HSE06 predicts that a (110)-oriented surface of AgPdCa$_4$ [No. 124] (d$_{slab}$ = 10.4 Å) has a computed VBM–CBM gap of 0.0 eV.
HSEsol predicts that the (110) surface of Y2AgSe [Cmcm] (3.9 Å film) has a work function φ of 2.9 eV.
r2SCAN gives a (001)-oriented film of Ni$_6$CoHf$_2$ (film thickness ~12 Å, plane indexed on the ordered lattice, Pd replacing the outermost Ni atoms) a net magnetic moment μ of 0.2 Bohr magnetons per atom.
PBEsol gives Mn replacing Ni (Mn$_{\mathrm{Ni}}$) in NiIrV$_6$ [No. 200] (1/4 substitution) an average DOS within approximately ±0.4 eV of the Fermi level of 0.922 states/eV per atom.
r2SCAN+SOC predicts that Hf$_3$S$_2$Se$_3$Te [No. 8] (remark: doubtful: it includes the strain energy of another functional's geometry) has an E$_{form}$ of -1.5 eV atom⁻¹.
PBEsol+DMFT gives Mg4CuO5 [I4/m] a largest persistent d-electron local moment in the paramagnet of 0.932 μB and an instantaneous d-shell moment (maximum over sites) of 0.966 μB.
PET-OMat-S (machine-learned potential) predicts that ordered CrIn$_2$Se$_{3.5}$S$_{0.5}$ [No. 8] has a polycrystalline transverse sound velocity of 1.697 km/s and a Debye characteristic temperature from elastic data of 192.8 K.
HSE06 gives a (11$\bar{2}$0)-oriented surface of GaHf$_2$C [No. 194] (d$_{slab}$ = 6.5 Å) (remark: doubtful: it includes the strain energy of another functional's geometry) a surface energy γ of 2.4 J m⁻².